Computed values

* monoclinic (P21/c) Hf0.5Zr0.5O2 with Ti on 3.12% of the cation sites, stress-free, one quasi-random Zr16Hf15TiO64 cell: HSE06 on r2SCAN+rVV10 geometries (remark: not checked against measurements) shift of the highest occupied level from its position in the polar Pca2_1 phase, using anion alignment 0.03 eV, lowest unoccupied level relative to that of the polar Pca21 phase, aligned at the anions 0.01 eV
* removal of one chlorine atom from an isolated GeCl2 molecule to leave GeCl: CCSD(T)//ωB97X-D3(BJ) (remark: not checked against measurements) bond dissociation energy D_0 4.02 eV